DFT results

At the HISS level, the (010) surface plane of monoclinic Cd₅S₂Se₂Te (Cm, no. 8) (8.6 Å thick layer) shows a CBM depth below vacuum of 3.87 eV.
At the rMS-RPBEl level, Mg2Pt (I4/mcm) (remark: doubtful) shows a density of states within about 0.2 eV of the Fermi energy of 0.186 states/eV per atom.
According to HSE, the (112̄0) surface plane of rhombohedral KHoS₂ (R3̄m, no. 166) (4.0 Å thick layer) (remark: not the ground state) has a largest local magnetic moment (spin contribution) of 3.961 μB.
According to r²SCAN, tetragonal NbRhPtPd (I4̄m2, no. 119) has a density of states within about 0.4 eV of the Fermi energy of 0.637 states/eV per atom.
According to r²SCAN, bismuth replacing lead (Bi_Pb) (site 4 of 4) in monoclinic MgPb₄S₂Se₃ (Cm, no. 8) (1 in every 12 substituted) has a substitution energy of 1.36 eV.
At the rev-vdW-DF2 level, the (101) surface plane of tetragonal Sr₂Cu₆As₅ (I4/mmm, no. 139) (8.2 Å thick layer) (remark: doubtful: the cells may differ in a second way, such as a distortion that only some of them made, so their differences needn't come from the stated change) shows an electron work function of 4.60 eV.
At the r²SCAN level, the (010) surface plane of orthorhombic CuSbS (Pnma, no. 62) (7.9 Å thick layer) shows an avg. NN distance rNN of 2.306 Å, a z_max − z_min of the slab's atomic positions of 6.644 Å and a shortest interatomic distance of 2.205 Å.
At the HSEsol level, hexagonal BaGa (P6₃/mmc, no. 194) shows a density of states within about 0.4 eV of the Fermi energy of 0.825 states/eV per atom.
According to r²SCAN, triclinic Rb₂Al₂As₂O (P1̄, no. 2) (remark: doubtful) has a harmonic mean of the directional hole effective masses of 0.491 m₀.
According to HSE, Al2SeS2 (Cc) has a mean S–neighbor distance (2 nearest neighbors) of 2.240 Å and a mean Se–neighbor distance (2 nearest neighbors) of 2.418 Å.
At the GGA-PBEsol level, tetragonal PtPd₅Ag₄ (P4/mmm, no. 123) (remark: without LO-TO splitting) shows an ω_max(Γ) of 207 1/cm.
According to GGA-PBEsol, the (100) surface of Mg2ZnN2 (I4/mmm) (6.3 Å film) (remark: doubtful) has an electron work function of 3.43 eV.